Computed values

| crystal | symmetry | functional | calculated min. direct gap [eV] |
|---|---|---|---|
| InAl3As3P | P3m1 | rev-vdW-DF2 | 1.042 |
| tetragonal Ag1 Cu1 Hg1 S4 Sn1 | No. 82 | B3PW91 | 1.112 |